| Compound | Symmetry | Theory | Remark | E_mix (ref. Cr₃CuN and Cr₃CuC, both Pm3̄m) [meV/atom] |
|---|---|---|---|---|
| cubic CCr₆Cu₂N | Fm3̄m | GGA-PBEsol | doubtful: the cell and its end members may not have kept one structure | 1.810 |